According to LDA (VWN), Sc₃CuO₆ (space group No. 2) (+3% equibiaxial strain in (010)) has a computed band gap Eg of 0.55 eV.